Calculated properties

Task: estimate the rev-vdW-DF2 result for the AlI2* + NiCl2* → AlClI2* + NiCl* step on the (110) surface of NiAl with mixed Al/Ni termination (remark: further bonds break past the saddle).
Answer: Ni-Cl separation at the saddle point for the dissociating bond 2.39 angstrom, Al-Cl bond length in the transition state (forming bond) 3.17 angstrom, ν_imag of the transition state (magnitude, slab frozen) 27 1/cm, Bader charge on the adsorbate in the transition state (net) -1.00 e and ZPE correction to Ea,fwd -0.02 eV